## GaNi2S3 (Cm, #8), Cm order
PET-OMat-S (machine-learned potential) results
transverse speed of sound in a polycrystal: 2.812 km/s
elastic Debye temperature: 366.0 K

## Fe4As3PSe4 (P-1), P-1 order with 50% unlike pairs
MACE-MPA-0 (machine-learned potential) results
transverse speed of sound in a polycrystal: 3.728 km/s
elastic Debye temperature: 492.0 K

## SrMnZnAs (P4/nmm)
DFT-PBEsol results
transverse speed of sound in a polycrystal: 1.878 km/s
elastic Debye temperature: 228.7 K

## TaPd2 (Immm)
DFT-r2SCAN results
transverse speed of sound in a polycrystal: 2.366 km/s
elastic Debye temperature: 317.1 K

## Y2PdMn3Sn4 (P-4m2)
DFT-PBEsol results
transverse speed of sound in a polycrystal: 1.514 km/s
elastic Debye temperature: 185.1 K

## C5Si2Ti2V (P3m1, #156)
DFT-r2SCAN results
transverse speed of sound in a polycrystal: 4.409 km/s
elastic Debye temperature: 649.0 K

## CoP2U (I4/mmm, #139)
DFT-PBEsol results
transverse speed of sound in a polycrystal: 2.782 km/s
elastic Debye temperature: 373.9 K

## HfTa2Fe3 (P4/mmm)
DFT-r2SCAN results
transverse speed of sound in a polycrystal: 2.546 km/s
elastic Debye temperature: 345.2 K